Computed values

Compound	Symmetry	System	Functional	Remark	Result
Al7P3As2Sb2	R3m	-1.5% biaxial strain in the (0001) plane	SevenNet-0 (machine-learned potential)	-	volume 23.4 Å³ per atom
Ti3S5Te	-	freestanding sheet	PBE+SOC	doubtful	density of states within about 0.2 eV of the Fermi level 0.275 states/eV per atom